{"formula": "amorphous InGaZnO4 (a-InGaZnO4)", "case": "O atom (bonded to 3 In; 2.80 Å from the defect) at an O vacancy holding one H (charge +1; as H on metal; the missing O was bonded to 2 In and 1 Ga; nearest metals Ga at 1.9 Å, In at 2.1 Å, In at 2.7 Å, In at 3.5 Å and In at 3.6 Å)", "xc": "r2SCAN", "remark": "such values missed their lab check; a learned potential made the glass", "oxygen-17 quadrupolar coupling C_Q [MHz]": 5.28, "quadrupolar asymmetry": 0.63}